Computed values

1. HfSnS4 [Imma]: HSE06 calculated band gap 1.2 eV
2. Ag2CO3 [P21/m], (001) surface, 4.9 Å film: PBE (remark: doubtful: it includes the strain energy of another functional's geometry) γ_surf 0.4 J/m²